Computed values

Formula, Symmetry, Theory, Mean atomic volume [Å^3/atom]
Ag2Pb3Se4, #12, r2SCAN+rVV10, 25.5